Calculated properties

Compound & Symmetry & System & Functional & Remark & Result \\
\hline
KRb2Ag3BiSb & R3m & - & optB88-vdW & - & volume per atom 32.8 Å^3/atom \\
CSe2 & Pnma & - & PBEsol & - & calculated bandgap energy 1.95 eV \\
FePdNi & I4mm & - & EAM (force field) & without LO-TO splitting & highest phonon wavenumber at q = 0 (without LO–TO splitting) 251 cm^-1 \\
YLuCl$_2$Br$_4$ & No. 5 & +0.75% biaxial strain in the (001) plane & PET-MAD-S 1.6+D3(BJ) (machine-learned potential) & - & strain energy 0.441 meV per atom; average of the two in-plane principal stresses (tension taken as positive) 0.282 GPa \\